We ran r²SCAN+rVV10 on Na2CeSbSe4 (P2/m) and found that its conduction-band effective mass along b is 0.18 m₀, its me* along a is 0.46 m₀ and its me* (⊥ ab) is 0.81 m₀.
When HgAs2S4 (C2/m) is calculated with r²SCAN+rVV10, the conduction-band effective mass along b is 0.26 m₀, the electron m* at 11° relative to the a–b plane normal is 0.40 m₀ and the effective mass of electrons at an angle of 11° to the crystallographic a axis is 0.94 m₀.
We ran r²SCAN+rVV10 on C15H15MnN4O5 (P-1) and found that its effective mass of electrons at an angle of 26° to [110] is 7.8 m₀, its effective mass of electrons at an angle of 12° to [1−10] is 8.5 m₀ and its electron m* at 10° relative to the a–b plane normal is 28 m₀.
We ran r²SCAN+rVV10 on C14H13AgF6N5P (P-1) and found that its effective electron mass at 10° to the c direction is 1.7 m₀, its electron effective mass m* along a direction tilted 15° from the reciprocal axis a* is 9.0 m₀ and its effective electron mass at 6° to the b* axis is 38 m₀.
When Ba2ZnP2 (Cmc21) is calculated with r²SCAN+rVV10, the effective electron mass in the c direction is 0.36 m₀, the me* along a is 0.46 m₀ and the conduction-band effective mass along b is 1.9 m₀.
When AgPd2S3 (P-3m1) is calculated with r2SCAN, the electron effective mass in the ab plane is 0.15 m₀ and the effective electron mass in the c direction is 0.90 m₀.
When KBaYSi2O7 (P21/c) is calculated with r2SCAN, the electron m* at 19° relative to the a–b plane normal is 0.48 m₀, the effective mass of electrons at an angle of 19° to the crystallographic a axis is 0.54 m₀ and the conduction-band effective mass along b is 0.55 m₀.
We ran r²SCAN+U on Sr3NiInO6 (P21/c) and found that its effective electron mass in the c direction is 2.5 m₀ and its conduction-band effective mass along b is 14 m₀.
When MnGe3I8 (R-3m) is calculated with r²SCAN+U+rVV10, the electron effective mass in the ab plane is 0.29 m₀ and the effective electron mass in the c direction is 1.6 m₀.
When RbB5O6(OH)4·2H2O (Aea2) is calculated with r²SCAN+rVV10, the conduction-band effective mass along b is 0.56 m₀, the effective electron mass in the c direction is 0.58 m₀ and the me* along a is 0.65 m₀.
We ran r²SCAN+rVV10 on C7H7CuNO6 (C2/c) and found that its effective electron mass at 9° to the c direction is 3.1 m₀, its electron effective mass m* along a direction tilted 9° from the reciprocal axis a* is 5.3 m₀ and its conduction-band effective mass along b is 6.8 m₀.
We ran r2SCAN on hexagonal trisodium phosphide (P63/mmc) and found that its electron effective mass in the ab plane is 0.16 m₀ and its effective electron mass in the c direction is 0.14 m₀.
When RbTlTeSe4 (Cm) is calculated with r²SCAN+rVV10, the electron effective mass m* along a direction tilted 19° from the reciprocal axis a* is 0.17 m₀, the effective electron mass at 19° to the c direction is 0.70 m₀ and the conduction-band effective mass along b is 0.83 m₀.
When HgNiPuO6 (C2/c) is calculated with r²SCAN+U, the conduction-band effective mass along b is 5.6 m₀ and the effective mass of electrons at an angle of 12° to [10−1] is 12 m₀.
We ran r²SCAN+rVV10 on Rb2PtTeSe (Imm2) and found that its me* along a is 0.32 m₀, its effective electron mass in the c direction is 0.50 m₀ and its conduction-band effective mass along b is 6.6 m₀.
We ran r2SCAN on CaAgBiS3 (P21/m) and found that its conduction-band effective mass along b is 0.19 m₀, its effective mass of electrons at an angle of 2° to the crystallographic a axis is 0.54 m₀ and its electron m* at 2° relative to the a–b plane normal is 5.9 m₀.
We ran r2SCAN on Ca3Ce2TiP6 (C2/m) and found that its effective mass of electrons at an angle of 5° to [101] is 0.55 m₀, its conduction-band effective mass along b is 0.71 m₀ and its effective mass of electrons at an angle of 5° to [10−1] is 1.1 m₀.
We ran r²SCAN+rVV10 on HgZnTe2 (I-42d) and found that its electron effective mass in the ab plane is 0.057 m₀ and its effective electron mass in the c direction is 0.059 m₀.
We ran r²SCAN+rVV10 on Sr2ZnO2IBr (I4mm) and found that its electron effective mass in the ab plane is 0.35 m₀ and its effective electron mass in the c direction is 0.66 m₀.
We ran r2SCAN on BaBiSbO6 (P-31c) and found that its electron effective mass in the ab plane is 0.48 m₀ and its effective electron mass in the c direction is 0.86 m₀.
We ran r²SCAN+rVV10 on Sr8As5H (I-4) and found that its electron effective mass in the ab plane is 2.4 m₀ and its effective electron mass in the c direction is 1.4 m₀.
When Ba7Sr5Mo4N16 (P21) is calculated with r2SCAN, the me* along a is 0.70 m₀, the conduction-band effective mass along b is 1.0 m₀ and the effective electron mass in the c direction is 19 m₀.
When ScPSe4 (C2/m) is calculated with r²SCAN+rVV10, the electron effective mass m* along a direction tilted 5° from the reciprocal axis a* is 0.50 m₀, the conduction-band effective mass along b is 0.52 m₀ and the effective electron mass at 5° to the c direction is 3.9 m₀.
When C5H4O3 (P21/c) is calculated with r²SCAN+rVV10, the conduction-band effective mass along b is 4.9 m₀, the effective electron mass at 17° to the c direction is 5.4 m₀ and the electron effective mass m* along a direction tilted 17° from the reciprocal axis a* is 13 m₀.